Computed values

r2SCAN+rVV10 shifted to the HSE06 gap predicts that Na2HgSe2 in I4/mmm has a long-wavelength limit of the optical refractive index n_∞ of 2.14, a high-frequency dielectric constant ε_∞ of 4.59, a RI at 589 nm of 2.30, an optical birefringence (λ → ∞) of 0.667, a birefringence Δn at 589 nm of 0.790 and an absorption threshold for vertical transitions at α = 1 μm⁻¹ of 2.53 eV.